Calculated properties

NaCdSb (Pnma) was studied in r2SCAN and r2SCAN+rVV10, where its static dielectric constant equals 23.

Within r2SCAN+U and HSE06, SrCrSn(PO4)3 (R-3) is found to have a static dielectric constant of 9.

Within r²SCAN, CsOsO3N (cesium osmiamate) (Pnma) (remark: has imaginary modes) is found to have a static dielectric constant of 5.

Within PBEsol+U, orthorhombic vanadium(III) phosphate (Cmcm) is found to have a static dielectric constant of 9.

Within r2SCAN and r2SCAN+rVV10, SnICl (Pnma) is found to have a static dielectric constant of 39.

ordered AgGa0.5Al0.5Te2 (I-4) was studied in r2SCAN and r2SCAN+rVV10, where its static dielectric constant equals 11.

Within r²SCAN, BiMoO4F (C2/m) is found to have a static dielectric constant of 19.

Al2SnO4 (Ama2) was studied in r²SCAN, where its static dielectric constant equals 11.

Cu4ZrTe4 (I-42m) was studied in r2SCAN and r2SCAN+rVV10, where its static dielectric constant equals 11.

SrCaSn (Pnma) was studied in r²SCAN, where its static dielectric constant equals 23.

In3GaO6 (R-3) was studied in r²SCAN, where its static dielectric constant equals 11.

Within r²SCAN, Ba4Zr3O10 (I4/mmm) is found to have a static dielectric constant of 41.